First-principles data

When C16H18N4Na2O12V2 (P-1) is calculated with r²SCAN+rVV10, the total magnetic moment per atom is 0.0 μB/atom.
When La2Mn3Cu9As7 (P-6) is calculated with r²SCAN, the total magnetic moment per atom is 0.2 μB/atom.
We ran r²SCAN on AgFeZn$_{2}$ (P4/mmm) and found that its total magnetic moment per atom is 0.0 μB/atom.
When IrNi$_{2}$ (Cm) is calculated with r²SCAN, the total magnetic moment per atom is 0.8 μB/atom.
When AmCu$_{3}$O$_{7}$RaSr (Pmm2) is calculated with r²SCAN+U, the total magnetic moment per atom is 0.0 μB/atom.
When Rb3Cd2FeCl9 (C2/m) is calculated with r²SCAN+U+rVV10, the total magnetic moment per atom is 0.0 μB/atom.
When GdKSe$_{4}$ (P4/nbm) is calculated with r²SCAN+rVV10, the total magnetic moment per atom is 0.0 μB/atom.
When Mn$_{3}$O$_{5}$(OH) (Cm) is calculated with r²SCAN+U, the total magnetic moment per atom is 0.4 μB/atom.
We ran r²SCAN on CCeFN$_{2}$ (Cmcm) and found that its total magnetic moment per atom is 0.0 μB/atom.
When Ce$_{8}$Gd$_{2}$O$_{19}$ (P-4m2) is calculated with r²SCAN, the total magnetic moment per atom is 0.0 μB/atom.
When Hf$_{5}$InMn$_{4}$ (P4/mmm) is calculated with r²SCAN, the total magnetic moment per atom is 0.0 μB/atom.
When BaFeO$_{6}$Po (C2) is calculated with r²SCAN+U, the total magnetic moment per atom is 0.4 μB/atom.
When Gd$_{2}$MoO$_{6}$ (I-42m) is calculated with r²SCAN, the total magnetic moment per atom is 0.0 μB/atom.
When Al$_{3}$Mn$_{2}$Pd (P4/mmm) is calculated with r²SCAN, the total magnetic moment per atom is 0.0 μB/atom.
We ran r²SCAN+U on potassium hypomanganate (P2$_{1}$3) and found that its total magnetic moment per atom is 0.2 μB/atom.
When melilite-type CoK$_{2}$O$_{7}$V$_{2}$ is calculated with r²SCAN+U, the total magnetic moment per atom is 0.2 μB/atom.